DFT results

Experiment gives Pb2ScTaO6 (perovskite) a refractive index of 2.589 (single crystal, at 457 nm, prism critical angle). Within hybrid DFT (HSE06), cubic double perovskite lead scandium tantalate is found to have an ion-clamped dielectric constant of 5.72, a refractive index of 2.39, a birefringence δ of 0.000, a sub-gap reflectivity R of 0.168 and an αe of 19.6 Å³ per formula unit. Within DFT (r2SCAN), K(HF)(H2PO4) (#14) is found to have an average phonon frequency of the K atoms of 115 1/cm, an average phonon frequency of the H atoms of 1541 1/cm, an average phonon frequency of the P atoms of 627 1/cm, an average phonon frequency of the O atoms of 496 1/cm and an average phonon frequency of the F atoms of 225 1/cm. Within DFT (r2SCAN), Ca2Ge3O8 (C2/m) is found to have a max. polar LO freq. of 748 1/cm. Within r2SCAN+rVV10 and HSE06, BaMnS2 (Pnma) is found to have a wavenumber of the most intense infrared band of 302 1/cm, a band strength A of the most intense IR absorption of 328 km/mol, an IR intensity summed over all modes of 1284 km/mol and a max. polar LO freq. of 411 1/cm. LaSb3O9 (#63) (evaluated at temperature T = 300 K) was studied in DFT (r2SCAN), where its 50% thermal conductivity accumulation frequency equals 67 1/cm and its 90% thermal conductivity accumulation frequency equals 194 1/cm. LiLuF4 (I41/a) was studied in DFT (r2SCAN), where its formation energy per atom equals -4.01 eV/atom. Within r2SCAN + SOC, holes in Sr3GaN3 (P63/m) (remark: The undoped crystal's own electrons and holes change the coefficient by 10 μV/K or more up to 10¹⁹ per cm³ at 900 K, and the second set's often at heavier doping and lower temperature too. Those values, of which some even have their sign reversed, hang on the gap, and on giving electrons and holes the same relaxation time. r2SCAN usually makes a gap too narrow. HSE06 gives these bands a gap of 1.43 eV) is found to have a peak thermoelectric power factor per relaxation time at 300 K of 23 ×10¹⁰ W/(m K² s), a peak thermoelectric power factor per relaxation time at 600 K of 38 ×10¹⁰ W/(m K² s) and a peak thermoelectric power factor per relaxation time at 900 K of 48 ×10¹⁰ W/(m K² s). SrTiSi2O7 (#63) (evaluated at temperature T = 600 K) was studied in DFT (r2SCAN), where its 50% thermal conductivity accumulation frequency equals 111 1/cm and its 90% thermal conductivity accumulation frequency equals 498 1/cm. Within DFT (r2SCAN), Ag4(SO4)Te (P213) is found to have a maximum longitudinal piezoelectric coefficient e33* of 0.05 C/m², a maximum d33 over all directions of 1.6 pC/N, a maximum piezoelectric strain constant in shear of 2.8 pC/N, a magnitude of the piezoelectric charge constant under hydrostatic pressure of 0.0 pC/N, a highest longitudinal piezoelectric coefficient g of 15.6 mV m/N and a largest electromechanical coupling k_t² of 0.0 %. Within hybrid DFT (HSE06), Ca2CdP2 (Cmc21) is found to have an ion-clamped dielectric constant of 7.96, a refractive index of 2.82, a birefringence δ of 0.044, a sub-gap reflectivity R of 0.227 and an αe of 19.8 Å³ per formula unit. Cr2UO6 (#162) was studied in r2SCAN+U and HSE06, where its wavenumber of the most intense infrared band equals 461 1/cm, its band strength A of the most intense IR absorption equals 4139 km/mol, its IR intensity summed over all modes equals 10902 km/mol and its max. polar LO freq. equals 758 1/cm. BaYCuSe3 (Cmcm) was studied in r2SCAN+rVV10, where its atomic volume equals 25.5 Å3/atom.